DFT results

With r2SCAN+rVV10, we obtain for tetragonal NaCrP [No. 129] a formation energy from the elements of -0.48 eV per atom.

With DFT (r2SCAN), we obtain for orthorhombic Fe₁₄Cu₃Al₁₀Si [No. 25] a formation energy from the elements of -0.18 eV per atom.

When HfPt3 (P63/mmc) is measured, the formation enthalpy is -513 kJ/mol (298 K). With DFT (r2SCAN), we obtain for Ni3Ti-type HfPt₃ a formation energy from the elements of -1.15 eV per atom.

With r2SCAN+rVV10, we obtain for rhombohedral Ba₅In₂Ga₂Sn₄Br₂ [No. 166] a formation energy from the elements of -1.03 eV per atom.

With DFT (r2SCAN), we obtain for orthorhombic Ti₂Nb₂W₂HgBi [No. 63] a formation energy from the elements of -0.07 eV per atom.

With DFT (r2SCAN), we obtain for tetragonal Zr₃Pt₂CuIn₂Sb [No. 119] a formation energy from the elements of -0.83 eV per atom.

With DFT (r2SCAN), we obtain for tetragonal Na₂Th₂Ir₅Si₅ [No. 129] a formation energy from the elements of -0.94 eV per atom.

With DFT (r2SCAN), we obtain for monoclinic LiAgMgZn₃Al₂O₈ [No. 3] a formation energy from the elements of -2.20 eV per atom.

With DFT (r2SCAN), we obtain for trigonal Rh₂InSn₂ [No. 164] a formation energy from the elements of -0.46 eV per atom.

As measured, TiO (phase not stated) has a formation enthalpy of -2.812 eV/atom (298.15 K). Calculations on hexagonal titanium monoxide [No. 189] with r2SCAN+U yield a formation energy from the elements of -2.61 eV per atom.

Calculations on tetragonal Sr₁₉O₁₈(O₂)₂ [No. 123] with DFT (r2SCAN) yield a formation energy from the elements of -2.73 eV per atom.

Calculations on monoclinic Cs₂HgSnSe₄ [No. 13] with r2SCAN+rVV10 yield a formation energy from the elements of -0.88 eV per atom.

With r2SCAN+U, we obtain for tetragonal BaCaFe₂O₅ [No. 123] a formation energy from the elements of -2.42 eV per atom.

Calculations on monoclinic Ba₂(PO₄)I [No. 14] with r2SCAN+rVV10 yield a formation energy from the elements of -3.02 eV per atom.

Calculations on hexagonal CrVN₂ [No. 187] with DFT (r2SCAN) yield a formation energy from the elements of -0.92 eV per atom.

With OFR2, we obtain for hexagonal diiron arsenide [No. 189] a formation energy from the elements of -0.02 eV per atom.

With DFT (r2SCAN), we obtain for rhombohedral Ru₂Rh₃ [No. 166] a formation energy from the elements of 0.00 eV per atom.

Calculations on rhombohedral Cu₃Zr₂N₂S₃ [No. 160] with DFT (r2SCAN) yield a formation energy from the elements of -1.09 eV per atom.

Calculations on monoclinic niobium(III) oxide [No. 15] with DFT (r2SCAN) yield a formation energy from the elements of -2.40 eV per atom.

With DFT (r2SCAN), we obtain for cubic VNi₂₀Sn₂B₆ [No. 225] a formation energy from the elements of -0.29 eV per atom.

Calculations on rhombohedral PbNb₂S₄ [No. 166] with r2SCAN+rVV10 yield a formation energy from the elements of -1.13 eV per atom.

Calculations on Ca3PbCdS5 [Cm] with DFT (r2SCAN) yield a formation energy from the elements of -1.73 eV per atom.

Calculations on tetragonal Rh₃Pd₂Be₃ [No. 123] with DFT-LDA yield a formation energy from the elements of -0.45 eV per atom.

Calculations on tetragonal LiTmZrSe₄ [No. 91] with DFT (r2SCAN) yield a formation energy from the elements of -1.79 eV per atom.